{"compound": "orthorhombic Mg6SiSnGe", "space_group": "Imm2", "method": "LAK", "remark": "doubtful: it includes the strain energy of another functional's geometry", "enthalpy of mixing ΔH_mix from the Immm end members Mg6SiGe2 and Mg6SiSn2 [meV/atom]": 10.02}